Calculated properties

crystal; space group; method; remark; result
Au5W; Cmmm; r2SCAN; -; "density 18.79 g/cm³; mean distance to the nearest neighbour 2.782 Å; lattice constant a 4.340 Å; lattice constant b 11.94 Å; lattice constant c 3.988 Å; mean distance from the Au site to its 12 nearest neighbours 2.907 Å"
Au5V; P4/mmm; r2SCAN; "not the ground state; doubtful"; "density 17.06 g/cm³; mean distance to the nearest neighbour 2.798 Å; lattice constant a 2.856 Å; lattice constant c 12.36 Å; mean distance from the Au site to its 12 nearest neighbours 2.896 Å"
ordered Ba0.5Sr0.5F; R-3m; r2SCAN; -; "density 3.852 g/cm³; mean distance to the nearest neighbour 2.507 Å; lattice constant a 4.443 Å; lattice constant c 19.90 Å; mean distance from the Sr site to its 2 nearest neighbours 2.439 Å"
In3GaAsP3; R3m; r2SCAN; -; "density 4.827 g/cm³; mean distance to the nearest neighbour 2.495 Å; lattice constant a 4.132 Å; lattice constant c 40.63 Å; mean distance from the P site to its 4 nearest neighbours 2.515 Å"